Calculated properties

LDA gives RuCoPbO6 (P312) (at 8 GPa) an electronic density of states near the Fermi level (within about 0.2 eV) of 0.631 states/eV per atom and a maximum spin magnetic moment on a single atom of 0.000 μ_B.

r²SCAN gives VTaMoRu (P4mm) an electronic density of states near the Fermi level (within about 0.2 eV) of 0.374 states/eV per atom, an average band velocity magnitude at EF of 3.977 10⁵ m/s, an intraband plasma frequency ωp (isotropic average) of 4.250 eV, an ab-plane unscreened plasma frequency of 4.268 eV, a ħω_p,c of 4.214 eV and a mean ρ0 × λ over crystal directions of 15.82 10⁻¹⁶ Ω m².